At the r²SCAN+rVV10 level, K2OsO4 in Pbam shows a V/N of 15 Å³ per atom.

According to DFT (PBEsol), LiAu4 in I4/m has a V/N of 16 Å³ per atom.